DFT results

binary-encounter-Bethe (BEB) theory on Hartree-Fock orbitals with an ωB97M-V threshold predicts that gaseous B(NHMe)3 (name: tris(methylamino)borane) (remark: not checked against measurements) has a maximum total electron-impact ionization cross section of 17.6 Å² and an electron energy at which the ionization cross section peaks of 76 eV.